Calculated properties

H4FeO2Br2 in C2/m, Cr substituting for Fe, 1 in 5 by PBEsol (remark: doubtful: the moment doesn't fit the electron count, so bands are partly filled on this k-mesh) -> net spin magnetisation per cell 19.46 μ_B, max. atomic spin moment ms 3.318 μ_B
VMo3SeTe7 in P3m1, Bi substituting for Te (Bi_Te) (site 6 of 7), 1 of 21 replaced by r2SCAN+rVV10 -> net spin magnetisation per cell 4 μ_B, max. atomic spin moment ms 1.525 μ_B
KInTe2 in I4/mcm, neutral K vacancy, 32-atom cell by r2SCAN (remark: doubtful: the moment doesn't fit the electron count, so bands are partly filled on this k-mesh) -> net spin magnetisation per cell 0.839 μ_B, max. atomic spin moment ms 0.038 μ_B
V3BaO8 in P21/m, Mn substituting for vanadium (Mn_V) (site 1 of 3), 1 of 12 replaced by r2SCAN -> net spin magnetisation per cell 6 μ_B, max. atomic spin moment ms 2.472 μ_B
NbW4CrN6 in P-6m2, neutral Cr-on-W antisite (site 2 of 2), 48-atom cell by HSEsol (remark: not the ground state) -> net spin magnetisation per cell 14.54 μ_B, max. atomic spin moment ms 2.798 μ_B
InSc6N7 in I4/mmm, C substituting for N (C_N) (site 3 of 4), doped with 14.3% carbon by LDA (remark: doubtful) -> net spin magnetisation per cell 0.178 μ_B, max. atomic spin moment ms 0.064 μ_B
W3MoSSe7 in Pm, neutral W-on-Se antisite (site 4 of 7), 24-atom cell by EV93 -> net spin magnetisation per cell 2.014 μ_B, max. atomic spin moment ms 1.295 μ_B
cuprite copper(I) oxide, P substituting for Cu (P_Cu), 1 of 32 replaced by r2SCAN (remark: doubtful: the moment doesn't fit the electron count, so bands are partly filled on this k-mesh) -> net spin magnetisation per cell 1.852 μ_B, max. atomic spin moment ms 0.341 μ_B
rock-salt gallium(III) nitride in Fm-3m, Nb substituting for Ga (Nb_Ga), 1 of 27 replaced by PBEsol (remark: doubtful: the moment doesn't fit the electron count, so bands are partly filled on this k-mesh) -> net spin magnetisation per cell 0.667 μ_B, max. atomic spin moment ms 0.360 μ_B
MnBaS2O8 in P321, neutral Li at an interstitial site (Li_i), simulation box of 36 atoms by BEEF-vdW -> net spin magnetisation per cell 14 μ_B, max. atomic spin moment ms 4.294 μ_B
AlInSe3 in Cc, Ge substituting for In (Ge_In), 1 of 6 replaced by rVV10 (remark: doubtful) -> net spin magnetisation per cell 0.420 μ_B, max. atomic spin moment ms 0.059 μ_B
Ba6Ni5O15 in R32, Ga substituting for Ni (site 2 of 3), 1 in 5 by r2SCAN -> net spin magnetisation per cell 1 μ_B, max. atomic spin moment ms 0.471 μ_B
Mn2VSe3 in Pm, Fe substituting for Mn (Fe_Mn) (8-fold site), 1 of 8 replaced by r2SCAN+rVV10 -> net spin magnetisation per cell 1 μ_B, max. atomic spin moment ms 4.043 μ_B
Zn3Mg2S4Te in Cm, neutral Cu at an interstitial site (Cu_i), simulation box of 30 atoms by PBEsol (remark: doubtful: the moment doesn't fit the electron count, so bands are partly filled on this k-mesh) -> net spin magnetisation per cell 0.875 μ_B, max. atomic spin moment ms 0.059 μ_B
Al3GaInP5 in Cm, neutral P vacancy (V_P) (site 2 of 5), simulation box of 30 atoms by WC (remark: doubtful: the moment doesn't fit the electron count, so bands are partly filled on this k-mesh) -> net spin magnetisation per cell 0.846 μ_B, max. atomic spin moment ms 0.183 μ_B
2H-MoSe2 in P63/mmc, Rh substituting for Mo, 1 in 8 by TASK -> net spin magnetisation per cell 3 μ_B, max. atomic spin moment ms 0.856 μ_B